Simulation summary

Q: What does r2SCAN give for NbW3C2N2 (space group Pmm2) (-1% biaxial strain in the (001) plane)?
A: The near-Fermi-level density of states (DOS, window half-width ≈ 0.2 eV) is 0.215 states/eV per atom and the mean biaxial stress (tension positive) is -9.108 GPa.